formula & space group & case & functional & remark & result \\
\hline
KScSe$_{2}$ & R$\bar{3}$m & - & HISS & - & calculated smallest valence-to-conduction band gap at the same k-point 3.638 eV \\
MnP-type VS & - & (110) face, 8.3 Å film & PET-OMat-S (machine-learned potential) & doubtful: the cells may differ in a second way, such as a distortion that only some of them made, so their differences needn't come from the stated change & specific surface energy 1.20 J/m2 \\